Co3Mo4N8Ta (P6_3/mmc, No. 194); r2SCAN; E_f -0.49 eV/atom
TaV2 Laves phase (Fd-3m, No. 227); PBE; E_f -0.11 eV/atom